First-principles data

reaction of Ru(CH2CHCHCH2)* with O* forming Ru* and CH2CHCHCH2O* on Ru(10-15); harmonic transition-state theory on optB88-vdW//rev-vdW-DF2 (remark: the same calculation in rev-vdW-DF2 missed its lab check on barriers; an earlier saddle may be higher); log10 of the forward rate constant in s⁻¹ at 200 °C, per site at unit coverages: -11.7; log10 of the forward rate constant in s⁻¹ at 300 °C, per site at unit coverages: -7.4; log10 of the forward rate constant in s⁻¹ at 400 °C, per site at unit coverages: -4.4; log₁₀(k_−1/s⁻¹), reverse step, per site with θ = 1 for each reacting adsorbate, T = 300 °C: 2.2
the reaction chain-C6* → CCCC* + C2* on Rh(111), chain-C6: a chain of bare carbon atoms; harmonic transition-state theory on r2SCAN+rVV10//rev-vdW-DF2 (remark: the same calculation in rev-vdW-DF2 missed its lab check on barriers; the slab's lower magnetic state isn't used); log10(k_f/s⁻¹) at 200 °C: -4.7; log10(k_f/s⁻¹) at 300 °C: -1.7; log10(k_f/s⁻¹) at 400 °C: 0.4; log₁₀(k_−1/s⁻¹), reverse step, per site with θ = 1 for each reacting adsorbate, T = 300 °C: 0.4
Rh2Si [Pnma, orthorhombic], (101) surface plane, outer planes as cut: Si/Rh/Rh/Rh at depths of 0.0/0.2/0.5/0.7 Å, number 1 by rising energy of 2 such terminations, which differ deeper down, axes: 5.5 × 3.9 × 7.4 Å; RPBE//rev-vdW-DF2 (remark: not checked against measurements); surface energy (at mid-range chemical potentials): 1.72 J m⁻²
non-crystalline Ga-Zn oxide of metal composition Ga:Zn = 2:1, H atom (neighbours Ga at 1.58 Å (which has 3 O), Ga at 1.94 Å (4 O); nearest O at 2.46 and 2.49 Å; H at 2.20 Å) at an O vacancy holding two H (charge 0; as two H on metals; the missing O was bonded to 3 Ga; nearest metals Ga at 1.9 Å, Ga at 2.0 Å, Ga at 2.4 Å, Ga at 3.3 Å and Ga at 3.4 Å); HSE06 on r2SCAN geometries (remark: such values missed their lab check, which had only other elements; a learned potential made the glass); ²H C_Q: 0.099 MHz; η (EFG): 0.04